{"formula": "monoclinic zirconia", "sg": "P21/c, #14", "case": "Zr self-interstitial, charge -1, spin 1/2, about C1 symmetry, nucleus: Zr with 7 O at 2.10 to 2.36 Å and 1 Zr at 2.63 Å, 5.11 Å from the atom with the most spin", "xc": "DD-PBE0 on HSE06 geometries", "remark": "hardly checked against measurements for such a metal; the orbital term is left out, and may be large; the isotropic part lacks core polarization", "axial ⁹¹Zr hyperfine coupling b (A∥ = a + 2b) [MHz]": -5.99}